First-principles data

Crystal	Case	Method	Ru–Zn nearest-neighbour bond length for charge +2 [Å]	Ru–Zn nearest-neighbour bond length for charge +1 [Å]	Ru–Zn nearest-neighbour bond length for charge 0 [Å]	Ru–S nearest-neighbour bond length for charge -1 [Å]	Ru–S nearest-neighbour bond length for charge -2 [Å]
sphalerite (ZnS)	interstitial Ru atom (Ru_{i})	r²SCAN	2.60	2.54	2.49	2.31	2.34